formula & space group & system & functional & remark & calculated band gap E_g [eV] \\
\hline
Sb4N6Se & Pnnm & - & DFT-PBEsol & - & 0.3 \\
C34H44 & P-1, triclinic & at 3 GPa & HISS & - & 2.1 \\
Ni2SnSb & P-6m2, hexagonal & +2.25% biaxial strain in the (11-20) plane & LAK & - & 0.0 \\
SnHfS2Se2 & - & 2D slab & HSEsol & doubtful: so small a gap may close between the k-points & 0.1 \\
HgAlInS2Te2 & C2, monoclinic & - & WC & - & 0.7 \\
Mg2Sc2O5 & P63/mmc, hexagonal & -3% uniaxial strain along [1-100] & r2SCANh & - & 4.2 \\
Rb2LiAuH6 & I4/mmm & +0.5% uniaxial strain along [100] & DFT-HSE06 & - & 3.6 \\
TiVO4 & I-4m2, tetragonal & on the lattice of TiNbO4 & DFT-PBEsol & - & 0.0 \\
MnCo3Al2 & P4/mmm, tetragonal & - & DFT-PBEsol & - & 0.0 \\
Zr2NiSi3 & P63/mmc, hexagonal & - & HISS & - & 0.0 \\
InSnO3 & P-31m & -2.4% biaxial strain in the (0001) plane & WC & - & 1.0 \\
In2Al5P6As & R3m, rhombohedral & +0.75% biaxial strain in the (11-20) plane & DFT-HSE06 & - & 1.9 \\